Computed values

| formula | theory | remark | result |
|---|---|---|---|
| crystalline Ti₃Pt on amorphous Al₂O₃, with 4.5 interfacial O atoms per nm² | r2SCAN with HSE06 band edges | a learned potential made the glass; doubtful | Schottky barrier to the valence band 4.304 eV |
| Ga₃Be on amorphous HfO₂ | r2SCAN with HSE06 band edges | a learned potential made the glass; doubtful | Schottky barrier to the valence band 4.196 eV |
| largely disordered Zr₃Ru on amorphous HfSiO₄, with 2 interfacial O atoms per nm² | r2SCAN with HSE06 band edges | a learned potential made the glass; doubtful | Schottky barrier to the valence band 5.056 eV |
| GaN with an amorphous Dy₂Si₂O₇ overlayer | r2SCAN with hybrid band edges | a learned potential made the glass; 4f levels left out | valence-band offset (semiconductor minus the insulator) 1.16 eV |